First-principles data

## cyclic CH₂CHCHCHCHCH adsorbed on the W(110) surface
r2SCAN+rVV10//rev-vdW-DF2 results
remark: the same calculation in rev-vdW-DF2 missed its lab check
formation energy relative to CH₄(g) and H₂(g): 4.34 eV

## P substituting for Ru at the Σ3 (111)[11̄0] symmetric tilt grain boundary in CsCl-type RuAl, 6.49 solute atoms per nm²
DFT (r2SCAN) results
minimum P-Ru distance: 2.24 Å
minimum P-Al distance: 2.58 Å
Q_Bader of solute P: -1.29 e
additional expansion perpendicular to the boundary plane vs. the clean boundary: 0.06 Å